With r2SCAN meta-GGA, we obtain for a configurationally random alloy of Mg0.875V0.125S in Fm-3m an average first-neighbour Mg–S interatomic distance of 2.60 angstrom and an average first-neighbour V–S interatomic distance of 2.57 angstrom.